Relaxed structures from a DFT study of interstitial V at the 90° Shockley partial in Si (Fd-3m)

They can include metastable forms and reference structures, such as a clean host or a free molecule. Learned potentials proposed many of the starting structures, and made any amorphous part.

The defect in the dipole's cell (Si576V, charge -1, net moment 4 μB), relaxed in r2SCAN:
577
Lattice="18.8433 -18.9121 -0.0004 21.0148 18.9121 -0.0003 0 0 15.3992" pbc="T T T"
Si 16.458 -12.989 0.038
Si 23.085 -12.994 0.043
Si 18.672 -12.205 0.035
Si 25.258 -12.159 0.037
Si 11.946 -9.822 0.025
Si 7.476 -6.655 0.045
Si 9.705 -5.786 0.042
Si 31.726 -2.795 0.045
Si 30.812 3.475 0.028
Si 30.77 5.861 0.028
Si 32.987 6.705 0.036
Si 26.264 9.052 -0.001
Si 28.499 9.859 0.026
Si 15.157 12.177 0.021
Si 21.753 12.206 0.029
Si 17.334 13.003 0.027
Si 23.969 12.993 0.04
Si 21.01 -16.155 0.092
Si 16.559 -15.349 0.075
Si 9.695 -3.371 0.065
Si 5.065 -2.751 0.1
Si 26.007 -0.455 0.074
Si 35.362 2.764 0.081
Si 8.651 2.896 0.127
Si 4.343 3.565 0.096
Si 17.235 15.357 0.07
Si 23.869 15.353 0.08
Si 19.413 16.16 0.08
Si 31.422 -0.437 0.156
Si 37.943 -0.393 0.164
Si 2.482 0.399 0.177
Si 35.683 0.404 0.202
Si 4.739 -0.395 0.251
Si 9.094 0.617 0.53
Si 28.006 -0.682 1.441
Si 11.363 0.626 1.427
Si 15.744 -0.399 1.698
Si 26.351 -3.678 1.84
Si 13.145 -3.475 1.825
Si 19.88 -3.549 1.843
Si 28.532 -2.925 1.825
Si 15.443 -2.743 1.825
Si 22.109 -2.746 1.841
Si 22.36 -0.394 1.801
Si 18.003 0.391 1.767
Si 24.597 0.383 1.761
Si 18.295 2.74 1.822
Si 24.983 2.715 1.842
Si 11.782 2.908 1.785
Si 27.302 3.43 1.812
Si 20.533 3.543 1.838
Si 13.998 3.594 1.805
Si 14.058 5.934 1.843
Si 21.93 -9.864 1.922
Si 15.293 -9.838 1.925
Si 28.517 -9.797 1.868
Si 17.522 -9.058 1.918
Si 24.122 -9.067 1.915
Si 30.721 -6.78 1.856
Si 17.549 -6.696 1.88
Si 24.12 -6.734 1.883
Si 26.319 -5.991 1.871
Si 13.081 -5.854 1.878
Si 19.778 -5.907 1.876
Si 32.887 -5.94 1.93
Si 27.358 5.827 1.871
Si 20.641 5.902 1.871
Si 29.606 6.63 1.945
Si 16.264 6.702 1.865
Si 22.875 6.691 1.88
Si 9.688 6.798 1.862
Si 16.28 9.048 1.899
Si 22.903 9.055 1.914
Si 11.899 9.814 1.863
Si 25.135 9.841 1.927
Si 18.478 9.851 1.911
Si 18.436 12.207 1.946
Si 17.695 -16.147 2.007
Si 19.891 -15.357 2.009
Si 13.097 -13.008 1.969
Si 19.782 -13.004 1.966
Si 15.322 -12.208 1.959
Si 21.978 -12.213 1.963
Si 10.815 -9.022 1.952
Si 10.825 -6.619 1.957
Si 6.318 -5.888 1.975
Si 32.812 -3.594 1.967
Si 6.245 -3.516 2.013
Si 34.961 -2.752 1.993
Si 8.466 -2.65 2.025
Si 31.957 2.692 1.998
Si 5.442 2.766 2.032
Si 34.184 3.532 1.997
Si 7.571 3.658 2.039
Si 7.51 5.99 1.969
Si 29.612 9.033 1.952
Si 25.108 12.212 1.96
Si 20.636 12.998 1.958
Si 20.529 15.355 1.997
Si 22.728 16.146 2.011
Si 1.41 -0.405 2.094
Si 34.53 -0.413 2.11
Si 39.016 0.406 2.08
Si 32.203 0.329 2.226
Si 5.807 0.418 2.201
Si 8.088 -0.312 2.389
Si 12.378 -0.306 3.424
Si 27.787 0.333 3.546
Si 14.671 0.403 3.599
Si 29.614 -3.742 3.739
Si 12.023 -2.647 3.742
Si 19.061 -0.403 3.709
Si 25.553 -0.397 3.728
Si 21.304 0.407 3.731
Si 15.006 2.746 3.723
Si 10.781 3.757 3.736
Si 18.63 -9.85 3.848
Si 25.219 -9.834 3.844
Si 14.163 -9.052 3.846
Si 20.842 -9.059 3.842
Si 27.419 -9.064 3.803
Si 14.19 -6.671 3.808
Si 20.862 -6.702 3.809
Si 27.409 -6.749 3.792
Si 29.622 -6.049 3.769
Si 16.442 -5.906 3.8
Si 23.071 -5.903 3.804
Si 16.54 -3.544 3.759
Si 23.16 -3.548 3.775
Si 18.796 -2.755 3.764
Si 25.371 -2.761 3.751
Si 28.359 2.642 3.77
Si 21.616 2.753 3.764
Si 17.23 3.535 3.75
Si 23.881 3.541 3.765
Si 17.331 5.892 3.785
Si 23.981 5.901 3.803
Si 10.784 6.062 3.775
Si 13.003 6.741 3.773
Si 19.548 6.694 3.799
Si 26.238 6.656 3.802
Si 26.262 9.041 3.843
Si 12.999 9.063 3.789
Si 19.574 9.053 3.831
Si 21.79 9.844 3.843
Si 15.192 9.85 3.82
Si 15.149 12.191 3.85
Si 21.008 -16.158 3.941
Si 16.553 -15.354 3.923
Si 16.455 -12.994 3.889
Si 23.083 -12.999 3.894
Si 18.669 -12.209 3.885
Si 25.256 -12.166 3.89
Si 11.925 -9.852 3.876
Si 7.474 -6.658 3.895
Si 9.704 -5.788 3.893
Si 9.695 -3.372 3.914
Si 31.742 -2.869 3.926
Si 5.066 -2.752 3.949
Si 35.354 2.759 3.928
Si 30.707 3.37 3.897
Si 4.342 3.562 3.947
Si 30.71 5.789 3.885
Si 32.943 6.66 3.889
Si 28.495 9.856 3.876
Si 21.753 12.205 3.877
Si 17.33 13.004 3.871
Si 23.969 12.991 3.89
Si 17.224 15.358 3.911
Si 23.87 15.352 3.929
Si 19.405 16.159 3.923
Si 37.911 -0.398 3.988
Si 2.482 0.397 4.025
Si 35.635 0.394 4.016
Si 8.654 2.895 3.977
Si 4.739 -0.396 4.1
Si 31.244 -0.593 4.262
Si 9.098 0.617 4.38
Si 29.003 -0.626 5.252
Si 11.366 0.626 5.279
Si 28.616 -2.906 5.646
Si 15.74 -0.399 5.555
Si 17.997 0.393 5.63
Si 11.784 2.909 5.636
Si 28.519 -9.806 5.723
Si 30.723 -6.784 5.703
Si 17.545 -6.698 5.731
Si 24.148 -6.702 5.729
Si 13.079 -5.856 5.729
Si 19.773 -5.908 5.729
Si 26.353 -5.933 5.708
Si 19.874 -3.55 5.698
Si 26.402 -3.596 5.674
Si 13.144 -3.476 5.677
Si 15.441 -2.744 5.678
Si 22.103 -2.745 5.698
Si 22.337 -0.393 5.673
Si 24.563 0.41 5.66
Si 18.294 2.741 5.676
Si 24.955 2.747 5.701
Si 20.531 3.546 5.693
Si 27.256 3.487 5.699
Si 14 3.593 5.657
Si 14.059 5.933 5.693
Si 20.64 5.904 5.723
Si 27.335 5.862 5.739
Si 16.265 6.705 5.712
Si 22.874 6.694 5.733
Si 9.69 6.792 5.715
Si 16.279 9.052 5.741
Si 11.9 9.81 5.713
Si 13.089 -13.019 5.816
Si 19.786 -12.999 5.815
Si 15.315 -12.213 5.807
Si 21.983 -12.205 5.812
Si 21.94 -9.851 5.771
Si 15.288 -9.843 5.775
Si 17.518 -9.06 5.768
Si 10.811 -9.026 5.802
Si 24.136 -9.045 5.764
Si 10.823 -6.622 5.806
Si 32.902 -5.975 5.788
Si 6.318 -5.889 5.825
Si 32.838 -3.643 5.835
Si 34.972 -2.76 5.847
Si 31.952 2.66 5.843
Si 34.175 3.522 5.842
Si 7.511 5.987 5.82
Si 29.593 6.627 5.8
Si 29.608 9.031 5.802
Si 22.903 9.056 5.765
Si 25.136 9.833 5.775
Si 18.479 9.85 5.759
Si 18.435 12.206 5.791
Si 25.109 12.207 5.809
Si 20.635 12.998 5.805
Si 20.527 15.355 5.841
Si 17.694 -16.147 5.853
Si 19.892 -15.355 5.857
Si 6.245 -3.517 5.861
Si 8.465 -2.651 5.875
Si 1.398 -0.407 5.933
Si 38.996 0.402 5.91
Si 5.444 2.764 5.881
Si 7.572 3.657 5.889
Si 22.726 16.145 5.857
Si 34.596 -0.413 5.979
Si 5.812 0.418 6.047
Si 32.31 0.313 6.117
Si 8.091 -0.313 6.236
Si 12.379 -0.306 7.277
Si 28.027 0.311 7.267
Si 25.737 -0.4 7.487
Si 14.673 0.404 7.458
Si 27.419 -9.05 7.649
Si 27.414 -6.729 7.636
Si 29.632 -6.051 7.622
Si 29.636 -3.745 7.587
Si 16.539 -3.544 7.611
Si 23.185 -3.534 7.619
Si 18.796 -2.755 7.62
Si 25.406 -2.742 7.595
Si 12.023 -2.647 7.593
Si 19.061 -0.404 7.573
Si 21.303 0.407 7.604
Si 28.399 2.648 7.6
Si 15.008 2.748 7.576
Si 21.609 2.755 7.623
Si 17.232 3.537 7.605
Si 23.867 3.551 7.629
Si 10.78 3.754 7.587
Si 17.331 5.896 7.637
Si 10.784 6.059 7.628
Si 13.003 6.739 7.623
Si 13.001 9.06 7.639
Si 16.457 -12.991 7.735
Si 23.086 -12.995 7.742
Si 18.672 -12.205 7.733
Si 25.258 -12.161 7.738
Si 11.927 -9.85 7.725
Si 18.634 -9.845 7.696
Si 25.223 -9.828 7.693
Si 14.164 -9.05 7.695
Si 20.848 -9.052 7.691
Si 7.474 -6.657 7.745
Si 14.191 -6.67 7.659
Si 20.873 -6.694 7.656
Si 16.441 -5.906 7.651
Si 23.086 -5.89 7.65
Si 9.703 -5.788 7.742
Si 30.727 3.38 7.741
Si 30.72 5.795 7.732
Si 23.975 5.91 7.661
Si 19.549 6.692 7.653
Si 26.23 6.669 7.673
Si 32.949 6.664 7.736
Si 26.258 9.049 7.704
Si 19.574 9.051 7.682
Si 15.198 9.834 7.673
Si 21.79 9.843 7.695
Si 28.494 9.857 7.727
Si 15.163 12.168 7.707
Si 21.753 12.204 7.726
Si 17.337 12.998 7.722
Si 23.97 12.988 7.738
Si 21.012 -16.155 7.787
Si 16.556 -15.351 7.77
Si 9.694 -3.372 7.765
Si 31.771 -2.891 7.781
Si 5.065 -2.752 7.796
Si 37.941 -0.396 7.846
Si 35.358 2.757 7.775
Si 8.652 2.895 7.827
Si 4.345 3.565 7.794
Si 23.869 15.35 7.775
Si 17.237 15.352 7.762
Si 19.415 16.157 7.774
Si 4.741 -0.396 7.941
Si 2.486 0.399 7.859
Si 35.681 0.398 7.88
Si 31.334 -0.607 8.122
Si 9.093 0.616 8.23
Si 29.082 -0.62 9.097
Si 11.36 0.626 9.129
Si 15.748 -0.398 9.412
Si 24.697 0.401 9.441
Si 26.422 -3.574 9.528
Si 13.144 -3.475 9.526
Si 19.891 -3.545 9.544
Si 28.641 -2.892 9.494
Si 15.442 -2.742 9.53
Si 22.124 -2.738 9.541
Si 22.429 -0.392 9.501
Si 18.009 0.392 9.493
Si 18.298 2.741 9.532
Si 24.982 2.74 9.538
Si 11.783 2.907 9.486
Si 27.279 3.458 9.548
Si 13.998 3.596 9.508
Si 14.057 5.936 9.546
Si 15.293 -9.838 9.623
Si 21.946 -9.844 9.62
Si 28.518 -9.797 9.57
Si 17.524 -9.056 9.616
Si 24.142 -9.037 9.613
Si 30.732 -6.788 9.555
Si 17.553 -6.694 9.579
Si 24.158 -6.692 9.578
Si 32.915 -5.99 9.639
Si 13.08 -5.854 9.578
Si 19.783 -5.903 9.577
Si 26.362 -5.916 9.558
Si 20.537 3.542 9.557
Si 27.354 5.845 9.589
Si 20.641 5.902 9.58
Si 29.603 6.632 9.647
Si 16.264 6.703 9.566
Si 22.874 6.693 9.594
Si 9.688 6.798 9.563
Si 16.28 9.049 9.599
Si 22.902 9.056 9.621
Si 11.902 9.808 9.563
Si 18.48 9.848 9.61
Si 25.134 9.839 9.633
Si 18.439 12.202 9.642
Si 17.706 -16.142 9.698
Si 19.901 -15.349 9.703
Si 13.097 -13.012 9.664
Si 19.792 -12.994 9.662
Si 15.323 -12.208 9.655
Si 21.988 -12.199 9.66
Si 10.813 -9.023 9.651
Si 10.825 -6.62 9.655
Si 6.316 -5.887 9.674
Si 32.863 -3.661 9.686
Si 6.242 -3.515 9.711
Si 34.99 -2.764 9.698
Si 8.463 -2.649 9.724
Si 39.046 0.411 9.75
Si 31.964 2.665 9.693
Si 5.441 2.766 9.731
Si 34.187 3.529 9.69
Si 7.57 3.658 9.739
Si 7.51 5.989 9.669
Si 29.611 9.035 9.65
Si 25.106 12.212 9.662
Si 20.639 12.996 9.655
Si 20.534 15.351 9.692
Si 22.732 16.145 9.706
Si 1.428 -0.404 9.777
Si 34.639 -0.412 9.834
Si 5.802 0.418 9.897
Si 32.36 0.323 9.97
Si 8.084 -0.312 10.087
Si 12.374 -0.306 11.124
Si 28.076 0.286 11.105
Si 25.772 -0.391 11.343
Si 14.664 0.405 11.302
Si 29.653 -3.743 11.437
Si 12.021 -2.647 11.442
Si 19.112 -0.408 11.418
Si 21.385 0.396 11.449
Si 15.005 2.748 11.425
Si 10.778 3.756 11.436
Si 18.64 -9.84 11.545
Si 25.224 -9.824 11.542
Si 14.17 -9.045 11.543
Si 20.853 -9.048 11.54
Si 27.42 -9.043 11.498
Si 14.195 -6.666 11.506
Si 20.879 -6.691 11.505
Si 27.417 -6.721 11.486
Si 29.639 -6.048 11.471
Si 16.447 -5.903 11.498
Si 23.092 -5.886 11.499
Si 16.547 -3.542 11.458
Si 23.194 -3.531 11.466
Si 18.805 -2.754 11.464
Si 25.414 -2.731 11.453
Si 28.428 2.638 11.469
Si 21.641 2.745 11.477
Si 17.228 3.538 11.455
Si 23.905 3.525 11.479
Si 17.33 5.896 11.489
Si 23.991 5.893 11.512
Si 10.783 6.062 11.476
Si 13.001 6.745 11.476
Si 19.546 6.696 11.504
Si 26.242 6.66 11.518
Si 12.998 9.068 11.495
Si 19.573 9.055 11.534
Si 15.197 9.838 11.529
Si 21.789 9.846 11.548
Si 21.01 -16.154 11.64
Si 16.575 -15.341 11.616
Si 16.468 -12.983 11.583
Si 23.085 -12.993 11.592
Si 18.68 -12.199 11.581
Si 25.258 -12.159 11.588
Si 11.933 -9.842 11.573
Si 7.474 -6.653 11.594
Si 9.704 -5.785 11.591
Si 9.693 -3.37 11.614
Si 31.796 -2.902 11.622
Si 5.065 -2.751 11.649
Si 35.384 2.77 11.616
Si 30.752 3.396 11.599
Si 4.343 3.566 11.645
Si 30.732 5.809 11.578
Si 32.961 6.674 11.585
Si 26.266 9.046 11.552
Si 28.497 9.863 11.573
Si 15.163 12.172 11.568
Si 21.752 12.207 11.58
Si 17.342 12.994 11.573
Si 23.968 12.994 11.591
Si 17.245 15.344 11.614
Si 23.869 15.354 11.629
Si 19.422 16.155 11.623
Si 37.998 -0.392 11.676
Si 2.479 0.399 11.723
Si 35.772 0.419 11.693
Si 8.651 2.896 11.676
Si 4.737 -0.395 11.799
Si 31.408 -0.61 11.951
Si 9.09 0.617 12.08
Si 29.194 -0.661 12.936
Si 11.359 0.626 12.978
Si 15.747 -0.399 13.245
Si 28.64 -2.902 13.342
Si 18.007 0.393 13.315
Si 24.704 0.37 13.312
Si 11.78 2.908 13.335
Si 28.518 -9.796 13.418
Si 30.722 -6.766 13.42
Si 17.553 -6.693 13.428
Si 24.159 -6.689 13.429
Si 13.084 -5.85 13.426
Si 19.782 -5.907 13.425
Si 26.364 -5.906 13.408
Si 19.886 -3.551 13.391
Si 26.412 -3.562 13.389
Si 13.147 -3.472 13.374
Si 22.125 -2.763 13.396
Si 15.444 -2.742 13.374
Si 22.447 -0.423 13.387
Si 18.3 2.74 13.374
Si 25.007 2.743 13.408
Si 20.538 3.544 13.392
Si 27.33 3.509 13.42
Si 13.996 3.595 13.356
Si 14.057 5.934 13.394
Si 20.643 5.902 13.422
Si 16.263 6.704 13.417
Si 22.877 6.69 13.434
Si 9.689 6.799 13.412
Si 11.898 9.825 13.42
Si 13.116 -12.991 13.512
Si 19.789 -12.995 13.515
Si 15.337 -12.196 13.503
Si 21.986 -12.199 13.511
Si 15.299 -9.829 13.472
Si 21.946 -9.844 13.47
Si 17.527 -9.053 13.465
Si 10.822 -9.013 13.5
Si 24.142 -9.034 13.462
Si 10.829 -6.613 13.504
Si 32.909 -5.972 13.499
Si 6.318 -5.887 13.525
Si 34.989 -2.768 13.542
V 27.105 0.943 13.495
Si 32.017 2.703 13.525
Si 34.223 3.556 13.532
Si 27.374 5.882 13.45
Si 7.51 5.991 13.518
Si 29.629 6.654 13.497
Si 16.279 9.05 13.451
Si 22.905 9.054 13.466
Si 29.619 9.052 13.497
Si 25.135 9.84 13.478
Si 18.478 9.851 13.462
Si 18.437 12.206 13.498
Si 25.108 12.212 13.51
Si 20.636 13 13.509
Si 20.531 15.357 13.548
Si 17.699 -16.143 13.555
Si 19.896 -15.351 13.557
Si 32.845 -3.64 13.558
Si 6.243 -3.515 13.562
Si 8.464 -2.65 13.575
Si 1.41 -0.402 13.644
Si 34.758 -0.404 13.624
Si 39.016 0.408 13.629
Si 5.441 2.766 13.581
Si 7.571 3.659 13.588
Si 22.729 16.148 13.561
Si 5.805 0.419 13.75
Si 32.555 0.383 13.703
Si 8.085 -0.312 13.938
Si 12.378 -0.306 14.972
Si 29.198 0.333 15.147
Si 14.672 0.403 15.146
Si 19.075 -0.406 15.246
Si 27.421 -9.043 15.345
Si 27.412 -6.721 15.336
Si 29.626 -6.01 15.336
Si 16.449 -5.9 15.347
Si 29.608 -3.693 15.318
Si 16.545 -3.54 15.305
Si 23.185 -3.547 15.325
Si 18.802 -2.755 15.31
Si 25.394 -2.742 15.322
Si 12.024 -2.647 15.291
Si 21.322 0.403 15.273
Si 28.561 2.644 15.311
Si 15.007 2.747 15.272
Si 21.624 2.748 15.312
Si 17.23 3.536 15.299
Si 23.89 3.527 15.33
Si 10.778 3.757 15.286
Si 17.331 5.894 15.336
Si 10.782 6.062 15.325
Si 13.001 6.742 15.323
Si 19.548 6.694 15.349
Si 12.999 9.063 15.341
Si 18.633 -9.846 15.396
Si 25.223 -9.825 15.391
Si 20.846 -9.056 15.391
Si 14.179 -9.033 15.394
Si 14.199 -6.658 15.357
Si 20.87 -6.698 15.355
Si 23.083 -5.899 15.352
Si 23.986 5.894 15.352
Si 26.235 6.669 15.372
Si 19.574 9.053 15.382
Si 15.195 9.841 15.38
Si 21.79 9.845 15.393
